First-principles data

amorphous SiO2 surface with an OH density of 4.1 nm⁻², reaction Mo(CO)6 → Mo(CO)5* + CO at a full inhibitor layer of trimethoxy(propyl)silane (bound by Si(nPr)(OMe)3 + H* → SiC5H13O2* + CH4O; 2.8 per nm²), less one molecule per cell,, 1.45 nm² cell, gas at 10 Pa; transition-state theory on optB88-vdW//r2SCAN+rVV10 (remark: not checked against measurements; one patch of a glass that a learned potential made; the slab has a lower form; with estimated vibrations); log10 of the net rate per site in s⁻¹, ignoring competing reactions (150 °C) -4.5; log10 of the net rate per site in s⁻¹, ignoring competing reactions (250 °C) -3.8; log10 of the net rate per site in s⁻¹, ignoring competing reactions (350 °C) -3.3